orthorhombic Ca2SnO4 [No. 55] by HSE06@PBE -> calculated energy gap 4.24 eV; vs experiment: band gap 5.05 eV
tetragonal Ti2NbRu3 [No. 123] by PET-OMAD-S (machine-learned potential) -> lowest zone-center optical phonon frequency (negative if imaginary) 103.6 1/cm
monoclinic ZrTa2C3 [No. 12] by GGA-PBEsol (remark: doubtful: it includes the strain energy of another functional's geometry) -> ΔE vs. Immm order -9.171 meV atom⁻¹
rhombohedral LuScAl2O6 [No. 155] by SevenNet-0 (machine-learned potential) -> lowest zone-center optical phonon frequency (negative if imaginary) -197.8 1/cm
trigonal GaAlAsSb [No. 156], +1.6% uniaxial strain along [0001] by PBE+D3(BJ) -> cell volume per atom 26.0 Å³ per atom
trigonal CdHgTe2 [No. 156], -2% uniaxial strain along [11-20] by Stillinger-Weber (force field) -> cell volume per atom 33.6 Å³ per atom
orthorhombic Ga2AlAs3 [No. 44], +1.6% uniaxial strain along [010] by GGA-PBE -> hole effective mass mh* harmonically averaged over directions 0.100 m₀, E(ε) − E(0) 1.869 meV atom⁻¹, σ (uniaxial, tension positive) 1.599 GPa
monoclinic Zr3Si3N8 [No. 5] by r²SCAN -> cell volume per atom 11.9 Å³ per atom
MgSnSiO5 [Amm2] by r²SCAN -> cell volume per atom 11.1 Å³ per atom
monoclinic GeCO4 [No. 5] by mBJ -> calculated energy gap 4.95 eV
orthorhombic CoVSe4 [No. 65], on the lattice of CoVS4 by LDA -> nearest-neighbor distance averaged over all atoms 2.195 Å, average nearest-neighbor distance at the 3-coordinate Se site 2.235 Å
zinc-blende SiC, -0.75% uniaxial strain along [110] by GGA-PBE -> D_calc 3.172 g/cm^3, nearest-neighbor distance averaged over all atoms 1.893 Å, minimum distance from C to its nearest neighbors 1.893 Å, largest C–ligand distance in the first coordination shell 1.899 Å, mean ε_trans 0.111 %; vs experiment: unstrained SiC (β, F-43m): density 3.16 g/cm³
monoclinic WMoTe4 [No. 6], +1.5% shear strain between [010] and [001] by rVV10 -> DOS within ~0.4 eV of EF 0.329 states/eV per atom, E(ε) − E(0) 0.374 meV atom⁻¹, τ 0.310 GPa
rutile HfO2 [No. 136], +3% biaxial strain in the (001) plane, other dimensions held by PET-OMat-S (machine-learned potential) -> E(ε) − E(0) 29.29 meV atom⁻¹, half-trace of the in-plane stress tensor (compression negative) 11.40 GPa
trigonal CdHg2Te3 [No. 156] by LAK -> cell volume per atom 37.9 Å³ per atom
InGaAlAs3 [Cm] by GGA-PBEsol -> cell volume per atom 24.5 Å³ per atom